| Formula | Case | Theory | Remark | Result |
|---|---|---|---|---|
| Si substituting for Rh at the Σ3 (112)[1-10] symmetric tilt grain boundary in CsCl-type RhAl | one solute atom per 0.87 nm² | r²SCAN | not checked against measurements | energy of the solute at its most stable segregation site minus that on a substitutional site in bulk RhAl -1.33 eV |
| chlorine substituted for aluminum at the coincidence interface of RhAl(110) and oxygen-terminated alpha-quartz SiO2(0001) | substituting for Al on the interface plane, one solute atom per 1.25 nm², matched at 10:6 surface cells, rotated by 0°, SiO2 strained by 0.9% and -1.1% | r²SCAN | not checked against measurements; an idealized interface, with no sites tried inside the SiO2; the partner has distorted; a lower structure may exist; a lower, rearranged form isn't counted; the solute relaxes over 1 Å off that site | energy change on moving the solute from a substitutional site in bulk RhAl to the segregation site -2.50 eV |